Calculated properties

compound	space group	method	calculated HOMO-LUMO gap [eV]
ordered MoS0.5Te1.5	P3m1	DFT-HSE06	0.044